{"compound": "Ta₂TiCN₂", "space_group": "Pm", "system": "B_C, 16.7% B doping", "method": "r²SCAN", "mean density of states in a window of roughly ±0.4 eV centred on EF [states/eV per atom]": 0.380}
{"compound": "(110)-oriented InGaN₂ surface", "space_group": "I-42d", "system": "thickness t = 5.1 Å", "method": "RPBE", "ionization potential (IP) [eV]": 4.87}